r²SCAN run on CuMnHf2 [P4/mmm] finished: imaginary part of the interband dielectric function at 3 eV = 10, imaginary part of the interband dielectric function at 5 eV = 11
r²SCAN run on SmYbS3 [Cmcm] finished: size of the spin moment μS per ytterbium atom with spin-orbit interaction, neglecting the 4f moments on samarium = 0.62 μB